| formula | space group | case | theory | remark | vacancy-induced change in total magnetic moment [μ_B] |
|---|---|---|---|---|---|
| Ag4Mg8ZnAl3Te16 | P-4m2, no. 115 | neutral vacancy on the Mg sublattice | r2SCAN meta-GGA | - | 0.00 |
| 211 MAX phase vanadium aluminum carbide | - | neutral vacancy on the C sublattice | r2SCAN meta-GGA | - | 0.00 |
| KLa2AsSe2 | P-3m1, no. 164 | neutral vacancy on the Se sublattice | r2SCAN+rVV10 | - | 1.05 |
| CdInGaGeN4 | I-4, no. 82 | neutral vacancy on the Ga sublattice | r2SCAN meta-GGA | unsure | 0.00 |
| SrPbS2 | P4/mmm | neutral Pb vacancy | r2SCAN+rVV10 | - | 0.00 |
| Sm2Ir2O7 | Fd-3m, no. 227 | neutral vacancy on the O sublattice | r2SCAN meta-GGA | 4f moments left out | 0.54 |
| Nb3Ge (niobium-germanium) | P4/mmm, no. 123 | neutral vacancy on the Nb sublattice | r2SCAN meta-GGA | - | 0.00 |
| Ca10Sb2Te7 | I-4m2, no. 119 | neutral vacancy on the Te sublattice | r2SCAN+rVV10 | - | 0.00 |